Calculated properties

Pd2Hg2Al in Cmmm, (170) surface
functional: r²SCAN
surface energy γ: 0.8 J/m^2

tetragonal bismuth oxide bromide
functional: DFT-LDA
magnetic moment per atom: 0.0 μ_B/atom

Mg₈Zn₈Sn₈Ge₈AsN₃₁ in P1, #1
functional: r²SCAN
V/N: 13 Å³/atom

KMnS₂ in C2/m, #12
functional: r²SCAN
magnetic moment per atom: 0.0 μ_B/atom

Mo₃As₄ in P6₃/m, #176
functional: r2SCAN+rVV10
magnetic moment per atom: 0.0 μ_B/atom

ScAl₃C₃ in Pnma, #62
functional: r2SCAN+rVV10
calculated energy gap: 0.4 eV

GdGe₃₉SbTe₈Se₃₁ in P1, #1
functional: r²SCAN
energy relative to the most stable decomposition products: 84 meV per atom

RhSnCl₅ in P2₁2₁2₁, #19
functional: r²SCAN
calculated density: 3.00 g cm⁻³
energy relative to the most stable decomposition products: -2 meV per atom
E_coh per atom: 3.17 eV atom⁻¹